crystal, symmetry, system, method, remark, result
"NH2- and NH-covered beta-phase Si3N4(0001) (6.0 and 6.0 per nm², respectively)", -, "Al atom (bonded to O and 2 C, and to N of the surface) of intact adsorbed AlMe2(OiPr), coverage = 0.67/nm2", r2SCAN on r2SCAN+rVV10 geometries, -, "Bader charge on Al in the ground state 2.36 e; final-state Bader charge of Al, including the core-hole charge 2.56 e; increase in the adsorbate's Bader electron population with the core hole (an overestimate of the charge transfer) 0.18"
initially clean α-Al2O3(0001) surface after adsorption of 10.2 HF molecules per nm², -, cell area 1.37 nm², HSE06//r2SCAN+rVV10, "a rebuilt layer, which a real surface needn't reach", "vacuum potential energy step change from the unmodified surface, relative to the deep-slab potential 1.44 eV"
silicon-doped InP (F-43m) with a dopant concentration of 6.1×10²⁰ atoms/cm³ (3.12% of the indium replaced), -, "periodic doping, neutral charge state, lattice vectors held at pristine r2SCAN+rVV10 values, SOC off", TASK on r2SCAN geometries, not checked against measurements; the band is ill-defined at some k-points, "band velocity at the Fermi surface normalized to the undoped band's (corrected for the dopant array's band folding) 0.91; unfolded spectral weight at the Fermi level 90 %; Si contribution to the band at the Fermi level 4.1 %; projected weight of the undoped band on the atom to be replaced, at the Fermi surface 1.7 %"
amorphous SiO2 with 4.1 OH groups/nm², -, "N atom (in a molecule with no bond to the surface; bonded to N and C; accepting an H bond from O) of intact adsorbed benzotriazole, coverage = 0.69/nm2", PBEsol ΔSCF on r2SCAN+rVV10 geometries, "its lab check passed, but had no case like this; one small patch, and a learned potential made the glass; the surface is metastable, as it has a lower form", "N 1s core-level binding energy (CLBE, from the surface's pre-adsorption vacuum level, aligned to one measured peak) 405.53 eV"
gaseous MoO(acac), -, name: (acetylacetonato)oxomolybdenum, r2SCAN-D4//ωB97X-D3(BJ), a ground state's spin is unsure, ΔE_el(doublet → quartet) 0.08 eV
"Si(100)-(2×1), with one H on each dimer atom", -, "etch step (*Si)2(*SiH)SiF + HF(g) → (*Si)(*SiH)SiF2 + *SiH (HF breaking the Si-Si back bond; doped with As; As in place of a subsurface Si, two bonds from the site), 1.18 nm² cell", r2SCAN+rVV10, "not checked against measurements; a state is metallic, and so sensitive to the k-mesh", pre-reaction adsorption energy (negative = favorable) -0.39 eV; relative energy of the product at the best site found (separated reactants as zero) -0.82 eV
H3PO4-promoted aqueous-phase hydrolysis of the Si-N linkage in the Si(NH2)3-NHSi(CH3)3 cluster representing SiCN, -, "explicit solvation by 3 further H2O, 1 mol dm⁻³ etchant, by an associative mechanism", ωB97M-V/C-PCM//B3LYP-D4, "this method missed its lab check; the change with temperature is unreliable; the vibrations don't confirm a saddle; probably overstates the barrier, as another protonated group would leave first; ωB97M-V's Si-N barriers are far below those from measured etch rates", log10 of the Eyring rate constant per bond (s⁻¹) at 80 °C and 1 M etchant -0.2; log10 of the Eyring rate constant per bond (s⁻¹) at 160 °C and 1 M etchant 2.3
ZnInGaO4, R3m, "P on Zn's site, ordered model, charge +3, no free-carrier scattering, 1e20 defects/cm³", PBEsol (partly with r2SCAN force constants) + T-matrix and Boltzmann transport, "the same calculation in r2SCAN missed its lab check on dopants that give free carriers; the defect's scattering is probably a little low; the real, disordered material conducts heat much less well", κ_lat perpendicular to c at 300 K 17.5 W/m-K; κ_ph(300 K) along c 13.6 W/m-K
"loss of one H atom from adsorbed CHNH to the surface, forming HCN* and H*, on Si-terminated MoSi2(112) in the tetragonal phase", -, -, harmonic transition-state theory on optB88-vdW//rev-vdW-DF2, the same calculation in rev-vdW-DF2 missed its lab check on barriers, decadic logarithm of the forward rate coefficient in s⁻¹ at 200 °C 4.2; decadic logarithm of the forward rate coefficient in s⁻¹ at 300 °C 5.8; decadic logarithm of the forward rate coefficient in s⁻¹ at 400 °C 6.9
amorphous In-Ga-Zn oxide (In:Ga:Zn = 1:3:6), -, "O atom (of a hydroxyl; neighbours Zn at 1.97 Å (which has 4 O), Zn at 2.18 Å (4 O), In at 2.20 Å (6 O); H at 0.974 Å; 0.97 Å from the defect) at interstitial H (charge -1; as a hydroxyl; nearest metals Zn at 2.5 Å, Zn at 2.6 Å, In at 2.7 Å, Ga at 3.0 Å and Zn at 3.0 Å)", LAK on r2SCAN geometries, "such values missed their lab check; a learned potential made the glass; it may ionize in a larger cell; metals trap two of the electrons, and in HSE06 such forms are almost never as stable as charge +1; includes a lasting rearrangement of the glass", ¹⁷O QCC (C_Q) -6.55 MHz; quadrupolar asymmetry parameter η_Q 0.64
reaction Al(acac)(CH3)* → Al(CH3)* + acac* on Ni(111), -, acac: acetylacetonate, harmonic transition-state theory on RPBE//rev-vdW-DF2, -, "decadic logarithm of the forward rate coefficient in s⁻¹ at 200 °C 1.5; decadic logarithm of the forward rate coefficient in s⁻¹ at 300 °C 3.5; decadic logarithm of the forward rate coefficient in s⁻¹ at 400 °C 5.0; log10 k_b (s⁻¹ per site, unit coverages) at 300 °C 10.0"
aqueous half-reaction [RuF2(OH)2(H2O)2] + e⁻ ⇌ [RuF2(OH)2(H2O)2]⁻, -, -, r2SCAN-D4/SMD//B3LYP-D4 with 12 explicit outer waters, the method's mean absolute error on like measurements is 0.30 V, standard reduction potential vs. SHE 0.01 V
the reaction W(CO)6(g) + Si2H6(g) → WSi2(s) + 6 CO(g) + 3 H2(g), -, -, optB88-vdW//rev-vdW-DF2, "this method missed its lab check, putting depositions too far uphill", electronic contribution to the reaction energy 3.90 eV; Gibbs free energy change at 200 °C for gaseous reactants and products each at 1 bar -0.82 eV; Gibbs free energy change at 300 °C for gaseous reactants and products each at 1 bar -1.71 eV; Gibbs free energy change at 400 °C for gaseous reactants and products each at 1 bar -2.59 eV
"Al0.75Sc0.25N (wurtzite), La content 8.33% of cation sites", -, "(0001) film, -1% biaxial strain, one Al32Sc12La4N48 SQS", HSE06 on r2SCAN+rVV10 geometries, this method missed its lab check, calculated band gap (counting any defect levels) 3.82 eV
C at the coincidence interface of Cu(111) with Ta-terminated WC-type TaN(0001), -, "one solute atom per 0.66 nm², matched at 4:3 surface cells, rotated by 30°, TaN strained by -0.6% and -0.6%", r²SCAN, "not checked against measurements; an idealized interface, with no sites tried inside the TaN; the two sides sheared, so it depends on the coverage; the host has moments that may be an artifact; the conductor would break within itself first", "free surface segregation energy, bulk Cu interstitial site → TaN fracture surface (negative when surface-bound) -2.92 eV"
bare Ru(0001), -, "reaction AlH3(NMe3) → AlH2(NMe3)* + H* (AlH3(NMe3) = trihydrido(trimethylamine)aluminium), 1.01 nm² cell, gas at 10 Pa", transition-state theory on optB88-vdW//r2SCAN+rVV10, r2SCAN+rVV10 missed its lab check on sticking probabilities; assumes that the H is carried off, "log10 of net reaction events per site per second at 150 °C, disregarding competing reactions 4.4; log10 of net reaction events per site per second at 250 °C, disregarding competing reactions 4.4; log10 of net reaction events per site per second at 350 °C, disregarding competing reactions 4.3; log10 of net reaction events per site per second at 450 °C, disregarding competing reactions 4.3"
"Mo native oxide, modeled as a-MoO3 with 4.1 OH/nm²", -, "reaction H2 → H* + H*, supercell area of 1.46 nm²", optB88-vdW//r2SCAN+rVV10, not checked against measurements; one patch of a glass that a learned potential made, "energy of the adsorbed products relative to the separated reactants, with surface annealing 1.01 eV"
oxidation of the Ge–Ge bond in the germanium cluster model GeH(GeH3)F–GeH3 by HO2⁻ in aqueous solution, -, "3 additional explicit water molecules, 1 M etchant, stepwise oxidation", PBE0-D3(BJ)/SMD//B3LYP-D4, this method missed its lab check, "ΔG of the reactant complex vs. separated reactants (25 °C) 21.8 kJ/mol; ΔG(separated reactants → intermediate adduct) at 25 °C -5.7 kJ/mol; G(TS2) − G(separated reactants) at 25 °C (TS2: Ge–O formation, Ge–Ge and O–O cleavage) 63.4 kJ/mol; Gibbs free energy of the product complex relative to the separated reactants at 25 °C -355.6 kJ/mol"
surface reaction HCOOH_ads → HCOO_ads + H_ads on Mo(110) with 10.7 × 10¹⁴ cm⁻² of preadsorbed O, -, A = 1.12 nm², rev-vdW-DF2, "this method missed its lab check on clean surfaces' barriers; the layer has a lower arrangement that the search missed; counts from the reactant's rearranged layer; the top may be too high, as its layer is in a higher form than the reactant's", difference in gas-referenced transition-state energy between the covered and clean surfaces (covered − clean) 0.96 eV
asymmetric 81° grain boundary (4 -1 -3)/(2 -1 -15) in D023 Al3Zr, -, -, r²SCAN, not checked against measurements, grain boundary energy per unit area 1.24 J/m^2
a-In–Ga–Zn–O with cation ratio In:Ga:Zn = 1:1:4, -, "O atom (neighbours Ga at 1.82 Å (which has 4 O), Ga at 1.87 Å (4 O), Zn at 2.02 Å (5 O)), no defects, quench no. 2, restructured to lower energy, spectral broadening 1 eV, energy calibration based on the experimental peak position of ZnO", r2SCAN with half a core hole, not checked against measurements; a learned potential made the glass, "O K-edge XANES peak height (absolute cross section, peak 1 of 4) 1.12 Mb; σ_abs at O K-edge peak 2 of 4 1.11 Mb; O K-edge XANES peak cross-section (peak 3 of 4) 0.50 Mb; absolute height of the 4th of 4 oxygen K-edge XAS peaks 0.52 Mb"
aqueous [Cd(C6H5N3)(H2O)5]²⁺, -, "octahedral, singlet, ligand bound by 1 ring N, protonated at ring N; ligand, in any protonation state: benzotriazole", B3LYP-D4/C-PCM with no outer waters, -, O–H distance for the bond involving the most positive hydrogen atom 0.971 Å; zero-point vibrational energy 599.0 kJ/mol; number of atoms coordinated to Cd 6
"aqueous conversion of [SiF4(OH)]⁻ (trigonal bipyramidal, singlet) to [SiF4(OH)(H2O)]⁻ (octahedral, singlet)", -, H₂O(l) used to balance the equation, PBE0-D3(BJ)/SMD//B3LYP-D4 with no outer waters, not checked against measurements, ΔG⦵ at 25 °C 34.2 kJ/mol
amorphous phase of MgAl2O4, -, "reaction Al-O + H2O → Al-OH + H-O of one molecule with one Al-O bond, for one 1.84 Å Al–O bond chosen for a low-energy transition state, attacked Al bonded to 5 O, leaving O bonded to 2 Al and 1 Mg at 94° and 141° to that bond", transition-state theory on r2SCAN+rVV10, "not checked against measurements; a learned potential made the glass; other bonds change too; the search is unsure in glasses with a metal; includes the molecule's move from another atom, where it may react more easily; leaves out any barrier to the bond's final parting; no tunnelling or back reaction", base-10 logarithm of the unimolecular rate constant in s⁻¹ for reaction of the pre-reactive complex at 400 °C 9.7; base-10 logarithm of the unimolecular rate constant in s⁻¹ for reaction of the pre-reactive complex at 900 °C 11.1